compound; functional; remark; Eth (thermochemical, 0 K) [eV]
dissociative electron capture by gaseous WCl₅(OH) to form the WCl₅⁻ anion and neutral OH; ωB97M-V//ωB97X-D3(BJ); "not checked against measurements; far from the other functionals"; -0.88
dissociative electron capture by gaseous RuO(OH)₂ to form the RuO(OH)⁻ anion and neutral OH; ωB97M-V//ωB97X-D3(BJ); "not checked against measurements; a ground state's spin is unsure"; 1.72